First-principles data

MnFe2PtPd2 (#99); r²SCAN; cell volume per atom: 14.2 Å³/atom